Computed values

layer of hydrogen (7.1 atoms/nm²) sandwiched between two (110) surfaces of C11b-type MoSi₂, listed from the bottom up, close-packed rows parallel by r²SCAN (remark: an idealized interface; a lower structure may exist) -> Bader charge per area on the H (positive = electron loss) -2.7 e/nm²